Calculated properties

Formula & Symmetry & Functional & Remark & Result \\
\hline
AuAg$_{3}$Ca$_{2}$Si$_{2}$S$_{8}$ & P2, no. 3 & r²SCAN & - & average nearest-neighbor distance around Au (CN = 2) 2.332 Å; average nearest-neighbor distance around Ag (CN = 2) 2.514 Å \\
Au$_{3}$AgCa$_{2}$Si$_{2}$S$_{8}$ & P2, no. 3 & r²SCAN & - & average nearest-neighbor distance around Au (CN = 2) 2.330 Å; average nearest-neighbor distance around Ag (CN = 2) 2.406 Å \\
SrAgAuSnS4 & C2 & r²SCAN & doubtful: two programs disagree under PBEsol & average nearest-neighbor distance around Au (CN = 2) 2.324 Å \\
Bi$_{4}$Au$_{3}$AgCs$_{8}$ & C2/m, no. 12 & r²SCAN & - & average nearest-neighbor distance around Au (CN = 2) 2.753 Å; average nearest-neighbor distance around Ag (CN = 2) 2.763 Å \\